First-principles data

formula  symmetry  system  theory  result
monoclinic GeO2(001) surface  #14  9.6 Å thick  r2SCAN+rVV10  ionisation energy 7.99 eV
ZnAlInSiN4  #82  -  SG4  V/N 11.4 Å³/atom